Computed values

## Te₂S₅ in P2/c, #13
r²SCAN+rVV10 results
density: 3.42 g cm⁻³
energy relative to the most stable decomposition products: 49 meV/atom
cohesive energy E_c: 2.86 eV per atom

## Cu₂PF in P-1, #2
r²SCAN+rVV10 results
density: 5.70 g cm⁻³
energy relative to the most stable decomposition products: 75 meV/atom
cohesive energy E_c: 4.02 eV per atom
density of states at the Fermi level: 0.27 per eV per atom

## Er2LuC2 in Fddd
r²SCAN results
density: 9.29 g cm⁻³
energy relative to the most stable decomposition products: 14 meV/atom
density of states at the Fermi level: 0.05 per eV per atom

## Zn2AuInO4 in P63/mmc
r²SCAN results
density: 7.96 g cm⁻³
energy relative to the most stable decomposition products: 3 meV/atom
cohesive energy E_c: 3.93 eV per atom

## CuIrO₃ in P-1, #2
r²SCAN results
density: 9.36 g cm⁻³
energy relative to the most stable decomposition products: 144 meV/atom
cohesive energy E_c: 4.64 eV per atom
density of states at the Fermi level: 0.09 per eV per atom

## La2RuN3 in Immm
r²SCAN results
density: 7.50 g cm⁻³
energy relative to the most stable decomposition products: -31 meV/atom
cohesive energy E_c: 5.86 eV per atom
density of states at the Fermi level: 0.03 per eV per atom

## LaAu3Zn5 in P63/mmc
r²SCAN results
density: 10.56 g cm⁻³
energy relative to the most stable decomposition products: 102 meV/atom
cohesive energy E_c: 2.76 eV per atom
density of states at the Fermi level: 0.42 per eV per atom

## CaMn2Si2 in I4/mmm
r²SCAN results
density: 3.89 g cm⁻³
energy relative to the most stable decomposition products: -22 meV/atom
cohesive energy E_c: 4.07 eV per atom
density of states at the Fermi level: 0.33 per eV per atom